Simulation summary

With r2SCAN meta-GGA, we obtain for BaLaAl4 in F-43m, cubic a modulus of rigidity (G) of 39.9 GPa, an elastic modulus of 96.9 GPa, a Poisson's ratio (μ) of 0.21, a crystallographic density D_x of 4.48 g/cc, a bulk modulus of 56.3 GPa and a Ranganathan–Ostoja-Starzewski anisotropy index of 0.01.